GGA-PBEsol run on intermetallic FeCoPtNi [Pmmm], biaxially strained by -2% in the (001) plane finished: density of states N(E) averaged over approximately E_F ± 0.2 eV = 0.726 states/eV per atom, Fermi velocity averaged over the Fermi surface = 3.683 10⁵ m/s, spin polarization near E_F = -41.28 %, max. atomic spin moment m_s = 2.877 μ_B
GGA-PBEsol run on NbMoSe4 (niobium molybdenum selenide), sheet finished: density of states N(E) averaged over approximately E_F ± 0.2 eV = 0.639 states/eV per atom
GGA-PBEsol run on FeCoB (iron cobalt boride) [Fmmm], sheared by +4.5% between the [010] and [100] axes finished: density of states N(E) averaged over approximately E_F ± 0.2 eV = 0.840 states/eV per atom, spin polarization near E_F = -20.79 %, max. atomic spin moment m_s = 1.760 μ_B, elastic strain energy = 8.212 meV atom⁻¹, shearing stress = 6.794 GPa
GGA-PBE run on Zr2AlS3 (zirconium aluminum sulfide) [P-3m1], P = 0.5 GPa finished: density of states N(E) averaged over approximately E_F ± 0.2 eV = 0.336 states/eV per atom
LDA (VWN) run on intermetallic AgCu2Al [F-43m] finished: density of states N(E) averaged over approximately E_F ± 0.2 eV = 0.272 states/eV per atom, Fermi velocity averaged over the Fermi surface = 12.40 10⁵ m/s
GGA-PBEsol run on ordered W0.5Mo0.5N [P3m1] finished: density of states N(E) averaged over approximately E_F ± 0.2 eV = 0.674 states/eV per atom
RPBE run on NaCuHg [P-6m2] (remark: doubtful: it relaxed to a cell whose proportions differ from the given one's by over 8%) finished: density of states N(E) averaged over approximately E_F ± 0.2 eV = 0.371 states/eV per atom, Fermi velocity averaged over the Fermi surface = 8.890 10⁵ m/s, polycrystalline shear modulus in the Voigt-Reuss-Hill approximation = 17.12 GPa, isotropic Young's modulus in the Voigt–Reuss–Hill (VRH) scheme = 44.74 GPa, C11 = 97.07 GPa, C12 = 45.43 GPa
revTPSS run on intermetallic Nb6CoCu [Pm-3], +1.6% [001] uniaxial strain finished: density of states N(E) averaged over approximately E_F ± 0.2 eV = 0.970 states/eV per atom
GGA-PBEsol run on beta-brass (CuZn) [Pm-3m] finished: density of states N(E) averaged over approximately E_F ± 0.2 eV = 0.245 states/eV per atom, Fermi velocity averaged over the Fermi surface = 13.53 10⁵ m/s, polycrystalline shear modulus in the Voigt-Reuss-Hill approximation = 38.23 GPa, isotropic Young's modulus in the Voigt–Reuss–Hill (VRH) scheme = 104.8 GPa, C11 = 144.0 GPa, C12 = 130.6 GPa [measured: shear modulus 36.9 GPa (298 K, Hill average of single-crystal elastic constants, ultrasonic), C11 129.1 GPa (bcc, single crystal, ordered), C12 109.1 GPa (beta-brass, single crystal, 298 K, ultrasonic pulsing); CuZn (bcc): Young's modulus 98.067 GPa (polycrystal)]
PW91 run on η-Hf3N2 [R-3m], +1% [0001] uniaxial strain finished: density of states N(E) averaged over approximately E_F ± 0.2 eV = 0.323 states/eV per atom
GGA-PBE run on Ag6AlAs [Pmm2] finished: density of states N(E) averaged over approximately E_F ± 0.2 eV = 0.278 states/eV per atom
r2SCAN meta-GGA run on intermetallic SrAg2Al2 [I4/mmm] finished: density of states N(E) averaged over approximately E_F ± 0.2 eV = 0.487 states/eV per atom
r2SCAN meta-GGA run on rhombohedral Sb, biaxially strained by -1.5% in the (10-10) plane (remark: doubtful: the k-mesh, or the interpolation on it, may be too coarse) finished: density of states N(E) averaged over approximately E_F ± 0.2 eV = 0.084 states/eV per atom
GGA-PBE run on ZnWO3 (zinc tungsten oxide) [R-3c] finished: density of states N(E) averaged over approximately E_F ± 0.2 eV = 0.417 states/eV per atom
GGA-PBE run on NbMoN2 [P63/mmc], -1.5% biaxial strain in the (0001) plane finished: density of states N(E) averaged over approximately E_F ± 0.2 eV = 0.318 states/eV per atom, elastic strain energy = 10.64 meV atom⁻¹, ⟨σ_∥⟩ (tension positive) = -11.08 GPa
GGA-PBEsol run on intermetallic ZrMoMn2Ru4 [R-3m], biaxially strained by -1.5% in the (0001) plane finished: density of states N(E) averaged over approximately E_F ± 0.2 eV = 0.735 states/eV per atom, spin polarization near E_F = 55.80 %, max. atomic spin moment m_s = 3.211 μ_B, elastic strain energy = 9.398 meV atom⁻¹, ⟨σ_∥⟩ (tension positive) = -6.637 GPa
GGA-PBEsol run on FeCoC2O6 [R-3] finished: density of states N(E) averaged over approximately E_F ± 0.2 eV = 0.820 states/eV per atom, spin polarization near E_F = -100 %, max. atomic spin moment m_s = 3.464 μ_B
RPBE run on cubic Laves phase CaPd2 finished: density of states N(E) averaged over approximately E_F ± 0.2 eV = 0.554 states/eV per atom
WC run on KCuWN2 (potassium copper tungsten nitride) [P-4m2] finished: density of states N(E) averaged over approximately E_F ± 0.2 eV = 0.585 states/eV per atom
DFT-LDA run on SrTi2HfO6 (strontium titanium hafnium oxide) [R32] finished: density of states N(E) averaged over approximately E_F ± 0.2 eV = 0.552 states/eV per atom, spin polarization near E_F = 7.19 %, max. atomic spin moment m_s = 0.128 μ_B
GGA-PBEsol run on TaP (tantalum phosphide) [P-6m2] finished: density of states N(E) averaged over approximately E_F ± 0.2 eV = 0.146 states/eV per atom
rSCAN run on B2 PdAl [Pm-3m] finished: density of states N(E) averaged over approximately E_F ± 0.2 eV = 0.299 states/eV per atom, Fermi velocity averaged over the Fermi surface = 10.47 10⁵ m/s
GGA-PBEsol run on intermetallic Hf4Nb [P-3m1] finished: density of states N(E) averaged over approximately E_F ± 0.2 eV = 0.891 states/eV per atom
DFT-LDA run on Fe2OSe [R-3m] (remark: not the ground state) finished: density of states N(E) averaged over approximately E_F ± 0.2 eV = 0.894 states/eV per atom, Fermi velocity averaged over the Fermi surface = 2.282 10⁵ m/s, spin polarization near E_F = -51.60 %, max. atomic spin moment m_s = 2.734 μ_B